Calculated properties

Compound & Symmetry & Case & Theory & Remark & Defect formation enthalpy ΔH_f [eV] \\
\hline
In2GaAs3 & Pm & neutral In vacancy (site 2 of 4), 24-atom cell, from the pure elements & r2SCAN meta-GGA & doubtful & 3.65 \\
Ba2CuGeSi2 & Fmmm & neutral Cu-on-Si antisite, 24-atom cell, from the pure elements & HSE06 hybrid DFT & doubtful: it includes the strain energy of another functional's geometry & 1.45 \\
monoclinic ordered In₀.₂₅Ga₀.₇₅P₀.₈₇₅As₀.₁₂₅ & No. 8 & neutral antisite P on the Ga sublattice (site 4 of 4), 32-atom cell, from the pure elements & DFT-LDA & doubtful: it includes the strain energy of another functional's geometry & 2.36 \\
TiVGe & I4/mmm & neutral Ti-on-Ge antisite, 30-atom cell, from the pure elements & r2SCAN meta-GGA & - & 3.60 \\
rhombohedral ordered GaSe₀.₅S₀.₅ & No. 166 & neutral Ga vacancy defect (next to 1 Ga and 3 Se), 32-atom cell, from the pure elements & rVV10 & - & 2.44 \\
tetragonal BaPd₂GeAs & No. 139 & neutral Pd vacancy defect (5-fold site), 30-atom cell, from the pure elements & r2SCAN meta-GGA & - & 1.57 \\
trigonal ordered Cs₁.₅Na₀.₅MoO₄ & No. 164 & neutral He interstitial defect, 28-atom cell, from the pure elements & SOGGA11 & doubtful: it includes the strain energy of another functional's geometry & 0.89 \\
tetragonal V₂S & No. 129 & neutral S vacancy defect, 24-atom cell, V-rich & rVV10 & - & 0.70 \\
triclinic ordered Sn₃SbTe₀.₅Se₁.₅ & No. 2 & neutral interstitial Sb, 36-atom cell, from the pure elements & r²SCAN+SOC & doubtful: it includes the strain energy of another functional's geometry & 1.00 \\
tetragonal Sc₂Cu₂Bi & No. 127 & neutral antisite Sc on the Bi sublattice, 30-atom cell, from the pure elements & HSE06 hybrid DFT & doubtful: it includes the strain energy of another functional's geometry & 1.18 \\
rhombohedral Ba₂NiGe & No. 160 & neutral Ba vacancy defect (site 2 of 2), 28-atom cell, from the pure elements & optPBE-vdW & doubtful: it includes the strain energy of another functional's geometry & 2.01 \\
MoPd12 & Im-3 & neutral Mo-on-Pd antisite, 26-atom cell, Pd-rich & PET-MAD-S 1.6 (machine-learned potential) & - & 0.51 \\
trigonal ordered Hf₀.₇₅Ti₀.₂₅Se₂ & No. 164 & neutral Se vacancy defect (site 3 of 4), 36-atom cell, from the pure elements & BEEF-vdW & doubtful: it includes the strain energy of another functional's geometry & 1.66 \\
tetragonal Pd₇InBi₂Te₂ & No. 139 & neutral Pd vacancy defect (10-fold site), 24-atom cell, from the pure elements & DFT-LDA & doubtful: it includes the strain energy of another functional's geometry & 1.27 \\
trigonal NaFeAlH₆ & No. 149 & neutral Na vacancy defect, 72-atom cell, from the pure elements & r2SCAN meta-GGA & - & 2.46 \\
MoNi3 & Pm-3n & neutral Mo-on-Ni antisite, 32-atom cell, Ni-rich & DFT (PBEsol) & doubtful & 1.78 \\
triclinic YHf₂Zr₃N₆ & No. 2 & neutral Zr vacancy defect (site 2 of 2), 36-atom cell, from the pure elements & HSE06 hybrid DFT & doubtful: it includes the strain energy of another functional's geometry & 2.50 \\
monoclinic ordered W₀.₂₅Mo₀.₇₅S₀.₅Te₁.₅ & No. 6 & neutral Mo vacancy defect (site 1 of 3), 24-atom cell, from the pure elements & SevenNet-0 (machine-learned potential) & doubtful: it includes the strain energy of another functional's geometry & 1.60 \\
trigonal BaMgBiH & No. 156 & neutral Bi vacancy defect, 32-atom cell, from the pure elements & r2SCAN meta-GGA & - & 3.24 \\
trigonal ordered In₀.₁₂₅Ga₀.₈₇₅Te₀.₁₂₅Se₀.₈₇₅ & No. 156 & neutral Se vacancy defect (site 6 of 7), 48-atom cell, from the pure elements & DFT-LDA & doubtful: it includes the strain energy of another functional's geometry & 3.33 \\
trigonal MgSb₄Te₇ & No. 164 & neutral Sb vacancy defect (site 1 of 2), 48-atom cell, from the pure elements & r2SCAN meta-GGA & doubtful: it includes the strain energy of another functional's geometry & 1.72 \\
NbRhCoGa & I-4m2 & neutral Ga vacancy, 32-atom cell, from the pure elements & HSE06 hybrid DFT & doubtful: it includes the strain energy of another functional's geometry & 2.94 \\
cubic ordered Sr₀.₅Ca₀.₅Ga₂ & No. 216 & neutral Sr vacancy defect, 48-atom cell, from the pure elements & optB88-vdW & doubtful: it includes the strain energy of another functional's geometry & 1.44 \\
In2Ga2STe5 & Cm & neutral Ga interstitial, 30-atom cell, from the pure elements & HSE06 hybrid DFT & doubtful: it includes the strain energy of another functional's geometry & 1.24 \\